{"compound": "1T-HfS2", "system": "2D slab, 3 monolayers", "method": "PBE+D3(BJ)", "ionization potential (IP) [eV]": 6.3}
{"compound": "pyrite FeS2", "space_group": "Pa-3", "system": "(001)-oriented surface, 7.9 Å slab", "method": "DFT-LDA", "remark": "doubtful", "ionization potential (IP) [eV]": 5.2}